an N vacancy near the interface of SiO2 on Si3N4 (model 2) (a-Si₃N₄ side, 6.3 Å from interface 2, site with 3 Si nearest neighbors) was studied in DFT-HSE06 (remark: one site in one model; a metastable level; the glass itself may hold the carrier; the defect moves or rebonds away from this site; not converged with the cell's size; this method missed its lab check; includes rebonding), where its vertical transition level relative to the a-Si₃N₄ valence band maximum, q = -2 → -1 equals 1.62 eV, its structural relaxation energy after vertical charging, q = -2 to q = -1 equals 2.61 eV and its mass-weighted displacement ΔQ between charge states -1 and -2 equals 8.6 amu^½ Å.